{"formula": "wurtzite GaN", "sg": "P63mc", "case": "(10-10) surface, 5.6 Å film", "xc": "PBE+D4", "computed electronic band gap [eV]": 1.8, "experiment": "bulk GaN (2H, P63mc): band gap = 3.39 eV (direct)"}
{"formula": "ordered Sn₀.₅Ge₀.₅", "sg": "P6₃mc, No. 186", "xc": "DFT-PBE", "remark": "doubtful", "density of states within about 0.2 eV of the Fermi energy [states/eV per atom]": 0.025}
{"formula": "MnCo3", "sg": "Pm-3m", "xc": "DFT-PBEsol", "enthalpy of formation [eV atom⁻¹]": 0.0}
{"formula": "CrW₄", "sg": "R3̄m, No. 166", "case": "(0001) face, film 4.5 angstroms in thickness", "xc": "r2SCAN+rVV10", "density of states within about 0.2 eV of the Fermi energy [states/eV per atom]": 1.266}
{"formula": "ordered Ga₀.₈Al₀.₂As₀.₄P₀.₄Sb₀.₂", "sg": "Cm, No. 8", "xc": "hybrid DFT (HSE06)", "computed electronic band gap [eV]": 1.5}
{"formula": "ordered Zr₀.₅Ti₀.₅Si", "sg": "Pmn2₁, No. 31", "case": "(100) face, film 7.5 angstroms in thickness", "xc": "PET-MAD-S 1.6 (machine-learned potential)", "surface energy per unit area [J/m^2]": 2.0}
{"formula": "MoTiS₄", "sg": "Pm, No. 6", "case": "ultrathin sheet, 1 ML", "xc": "PBE+D3(BJ)", "mean nearest-neighbour distance [angstrom]": 2.404, "out-of-plane distance between the outermost atoms [angstrom]": 3.089, "cell parameter a [angstrom]": 3.199, "b-axis lattice constant [angstrom]": 5.639}
{"formula": "In3Al2GaSe4Te2", "case": "sheet", "xc": "PBE+SOC", "E_vac − E_CBM [eV]": 3.8}
{"formula": "FeInLi₂O₄", "sg": "F222, No. 22", "case": "Co substitutional on Fe, 1/4 substitution", "xc": "DFT-PBE", "remark": "doubtful", "c-axis lattice parameter [angstrom]": 9.277, "average distance from the dopant site to its 6 nearest neighbors [angstrom]": 2.032, "change in cell volume per atom [%]": -0.154}
{"formula": "BeGeAsP", "sg": "Pm, No. 6", "case": "neutral P vacancy defect (next to 3 Be and 1 Ge), supercell size: 32 atoms, reference: pure elements", "xc": "rSCAN", "remark": "doubtful: it includes the strain energy of another functional's geometry", "defect formation enthalpy ΔHf [eV]": 2.0}
{"formula": "1T-lithium titanium disulfide", "case": "(101̄0) face, film 8.8 angstroms in thickness", "xc": "DFT-PBE", "WF [eV]": 4.7}
{"formula": "CuAl", "case": "(110) thin film, approx. thickness 8 Å, Ir instead of the outermost Al", "xc": "MS2", "density of states within about 0.2 eV of the Fermi energy [states/eV per atom]": 0.503}